Computed values

gaseous C2HF (name: fluoroacetylene) was studied in binary-encounter-Bethe (BEB) theory on Hartree-Fock orbitals with an ωB97M-V threshold (remark: not checked against measurements), where its electron-impact ionisation rate coefficient for Maxwellian electrons at kT = 2 eV equals 9.6e-17 m³/s, its electron-impact ionisation rate coefficient for Maxwellian electrons at kT = 3 eV equals 8.4e-16 m³/s, its electron-impact ionisation rate coefficient for Maxwellian electrons at kT = 5 eV equals 5.6e-15 m³/s and its electron-impact ionisation rate coefficient for Maxwellian electrons at kT = 10 eV equals 3e-14 m³/s.

gaseous AcOtBu (name: tert-butyl acetate) was studied in binary-encounter-Bethe (BEB) theory on Hartree-Fock orbitals with an ωB97M-V threshold (remark: not checked against measurements), where its electron-impact ionisation rate coefficient for Maxwellian electrons at kT = 2 eV equals 1.8e-16 m³/s, its electron-impact ionisation rate coefficient for Maxwellian electrons at kT = 3 eV equals 1.8e-15 m³/s, its electron-impact ionisation rate coefficient for Maxwellian electrons at kT = 5 eV equals 1.5e-14 m³/s and its electron-impact ionisation rate coefficient for Maxwellian electrons at kT = 10 eV equals 9.6e-14 m³/s.

Within binary-encounter-Bethe (BEB) theory on Hartree-Fock orbitals with an ωB97M-V threshold, gaseous YCl2(OiPr) (name: dichloro(isopropoxo)yttrium) (remark: not checked against measurements; Hartree-Fock's electronic state may differ from DFT's) is found to have an electron-impact ionisation rate coefficient for Maxwellian electrons at kT = 2 eV of 3.1e-16 m³/s, an electron-impact ionisation rate coefficient for Maxwellian electrons at kT = 3 eV of 3.1e-15 m³/s, an electron-impact ionisation rate coefficient for Maxwellian electrons at kT = 5 eV of 2.3e-14 m³/s and an electron-impact ionisation rate coefficient for Maxwellian electrons at kT = 10 eV of 1.3e-13 m³/s.

Within binary-encounter-Bethe (BEB) theory on Hartree-Fock orbitals with an ωB97M-V threshold, gaseous HNCO (name: isocyanic acid) (remark: not checked against measurements) is found to have an electron-impact ionisation rate coefficient for Maxwellian electrons at kT = 2 eV of 4.2e-17 m³/s, an electron-impact ionisation rate coefficient for Maxwellian electrons at kT = 3 eV of 4.5e-16 m³/s, an electron-impact ionisation rate coefficient for Maxwellian electrons at kT = 5 eV of 3.7e-15 m³/s and an electron-impact ionisation rate coefficient for Maxwellian electrons at kT = 10 eV of 2.4e-14 m³/s.

gaseous PH2(NHMe) (name: (methylamino)phosphine) was studied in binary-encounter-Bethe (BEB) theory on Hartree-Fock orbitals with an ωB97M-V threshold (remark: not checked against measurements), where its electron-impact ionisation rate coefficient for Maxwellian electrons at kT = 2 eV equals 3.4e-16 m³/s, its electron-impact ionisation rate coefficient for Maxwellian electrons at kT = 3 eV equals 2.4e-15 m³/s, its electron-impact ionisation rate coefficient for Maxwellian electrons at kT = 5 eV equals 1.4e-14 m³/s and its electron-impact ionisation rate coefficient for Maxwellian electrons at kT = 10 eV equals 6.9e-14 m³/s.

gaseous BMeCl (name: chloro(methyl)boron) was studied in binary-encounter-Bethe (BEB) theory on Hartree-Fock orbitals with an ωB97M-V threshold (remark: not checked against measurements), where its electron-impact ionisation rate coefficient for Maxwellian electrons at kT = 2 eV equals 3.2e-16 m³/s, its electron-impact ionisation rate coefficient for Maxwellian electrons at kT = 3 eV equals 2e-15 m³/s, its electron-impact ionisation rate coefficient for Maxwellian electrons at kT = 5 eV equals 1.1e-14 m³/s and its electron-impact ionisation rate coefficient for Maxwellian electrons at kT = 10 eV equals 5.7e-14 m³/s.

Within binary-encounter-Bethe (BEB) theory on Hartree-Fock orbitals with an ωB97M-V threshold, gaseous OCH2CF3 (name: 2,2,2-trifluoroethoxyl radical) (remark: not checked against measurements) is found to have an electron-impact ionisation rate coefficient for Maxwellian electrons at kT = 2 eV of 2.2e-17 m³/s, an electron-impact ionisation rate coefficient for Maxwellian electrons at kT = 3 eV of 3e-16 m³/s, an electron-impact ionisation rate coefficient for Maxwellian electrons at kT = 5 eV of 3.3e-15 m³/s and an electron-impact ionisation rate coefficient for Maxwellian electrons at kT = 10 eV of 2.8e-14 m³/s.

gaseous PH(OMe) (name: hydrido(methoxo)phosphorus) was studied in binary-encounter-Bethe (BEB) theory on Hartree-Fock orbitals with an ωB97M-V threshold (remark: not checked against measurements), where its electron-impact ionisation rate coefficient for Maxwellian electrons at kT = 2 eV equals 3.4e-16 m³/s, its electron-impact ionisation rate coefficient for Maxwellian electrons at kT = 3 eV equals 2.1e-15 m³/s, its electron-impact ionisation rate coefficient for Maxwellian electrons at kT = 5 eV equals 1.2e-14 m³/s and its electron-impact ionisation rate coefficient for Maxwellian electrons at kT = 10 eV equals 5.7e-14 m³/s.

Within binary-encounter-Bethe (BEB) theory on Hartree-Fock orbitals with an ωB97M-V threshold, gaseous SMe (name: methanethiyl radical) (remark: not checked against measurements) is found to have an electron-impact ionisation rate coefficient for Maxwellian electrons at kT = 2 eV of 2.4e-16 m³/s, an electron-impact ionisation rate coefficient for Maxwellian electrons at kT = 3 eV of 1.7e-15 m³/s, an electron-impact ionisation rate coefficient for Maxwellian electrons at kT = 5 eV of 1e-14 m³/s and an electron-impact ionisation rate coefficient for Maxwellian electrons at kT = 10 eV of 5e-14 m³/s.

gaseous HfI4 (name: hafnium tetraiodide) was studied in binary-encounter-Bethe (BEB) theory on Hartree-Fock orbitals with an ωB97M-V threshold (remark: not checked against measurements; Hartree-Fock's electronic state may differ from DFT's), where its electron-impact ionisation rate coefficient for Maxwellian electrons at kT = 2 eV equals 1.2e-15 m³/s, its electron-impact ionisation rate coefficient for Maxwellian electrons at kT = 3 eV equals 8.7e-15 m³/s, its electron-impact ionisation rate coefficient for Maxwellian electrons at kT = 5 eV equals 5e-14 m³/s and its electron-impact ionisation rate coefficient for Maxwellian electrons at kT = 10 eV equals 2.2e-13 m³/s.

gaseous MoCl2(OMe) (name: dichloro(methoxo)molybdenum) was studied in binary-encounter-Bethe (BEB) theory on Hartree-Fock orbitals with an ωB97M-V threshold (remark: not checked against measurements; Hartree-Fock's electronic state may differ from DFT's), where its electron-impact ionisation rate coefficient for Maxwellian electrons at kT = 2 eV equals 2.7e-16 m³/s, its electron-impact ionisation rate coefficient for Maxwellian electrons at kT = 3 eV equals 2.4e-15 m³/s, its electron-impact ionisation rate coefficient for Maxwellian electrons at kT = 5 eV equals 1.7e-14 m³/s and its electron-impact ionisation rate coefficient for Maxwellian electrons at kT = 10 eV equals 9.4e-14 m³/s.

Within binary-encounter-Bethe (BEB) theory on Hartree-Fock orbitals with an ωB97M-V threshold, gaseous SF5 (name: sulfur pentafluoride) (remark: not checked against measurements) is found to have an electron-impact ionisation rate coefficient for Maxwellian electrons at kT = 2 eV of 1.6e-17 m³/s, an electron-impact ionisation rate coefficient for Maxwellian electrons at kT = 3 eV of 2e-16 m³/s, an electron-impact ionisation rate coefficient for Maxwellian electrons at kT = 5 eV of 2.3e-15 m³/s and an electron-impact ionisation rate coefficient for Maxwellian electrons at kT = 10 eV of 2.2e-14 m³/s.

Within binary-encounter-Bethe (BEB) theory on Hartree-Fock orbitals with an ωB97M-V threshold, gaseous Ta(NEt2)2 (name: bis(diethylamido)tantalum) (remark: not checked against measurements; Hartree-Fock's electronic state may differ from DFT's) is found to have an electron-impact ionisation rate coefficient for Maxwellian electrons at kT = 2 eV of 2.7e-15 m³/s, an electron-impact ionisation rate coefficient for Maxwellian electrons at kT = 3 eV of 1.2e-14 m³/s, an electron-impact ionisation rate coefficient for Maxwellian electrons at kT = 5 eV of 5.6e-14 m³/s and an electron-impact ionisation rate coefficient for Maxwellian electrons at kT = 10 eV of 2.4e-13 m³/s.

Within binary-encounter-Bethe (BEB) theory on Hartree-Fock orbitals with an ωB97M-V threshold, gaseous SnCl3(OCH2CF3) (name: trichloro(2,2,2-trifluoroethoxo)tin) (remark: not checked against measurements) is found to have an electron-impact ionisation rate coefficient for Maxwellian electrons at kT = 2 eV of 1.9e-16 m³/s, an electron-impact ionisation rate coefficient for Maxwellian electrons at kT = 3 eV of 2.1e-15 m³/s, an electron-impact ionisation rate coefficient for Maxwellian electrons at kT = 5 eV of 1.7e-14 m³/s and an electron-impact ionisation rate coefficient for Maxwellian electrons at kT = 10 eV of 1.1e-13 m³/s.

Within binary-encounter-Bethe (BEB) theory on Hartree-Fock orbitals with an ωB97M-V threshold, gaseous SnMe3Cl (name: chlorotrimethyltin) (remark: not checked against measurements) is found to have an electron-impact ionisation rate coefficient for Maxwellian electrons at kT = 2 eV of 3.8e-16 m³/s, an electron-impact ionisation rate coefficient for Maxwellian electrons at kT = 3 eV of 3.2e-15 m³/s, an electron-impact ionisation rate coefficient for Maxwellian electrons at kT = 5 eV of 2.2e-14 m³/s and an electron-impact ionisation rate coefficient for Maxwellian electrons at kT = 10 eV of 1.1e-13 m³/s.

Within binary-encounter-Bethe (BEB) theory on Hartree-Fock orbitals with an ωB97M-V threshold, gaseous GeH3(OH) (name: hydroxygermane) (remark: not checked against measurements) is found to have an electron-impact ionisation rate coefficient for Maxwellian electrons at kT = 2 eV of 9.3e-17 m³/s, an electron-impact ionisation rate coefficient for Maxwellian electrons at kT = 3 eV of 9.3e-16 m³/s, an electron-impact ionisation rate coefficient for Maxwellian electrons at kT = 5 eV of 7e-15 m³/s and an electron-impact ionisation rate coefficient for Maxwellian electrons at kT = 10 eV of 4e-14 m³/s.